Computed values

At the GW (G0W0@r2SCAN) level, cubic K3SbS4 [I-43m] (start: r²SCAN) shows a calculated band gap of 4.3 eV. At the hybrid DFT (HSE06) level, triclinic Sr2NbMoO6 [P-1] shows a calculated band gap of 1.2 eV.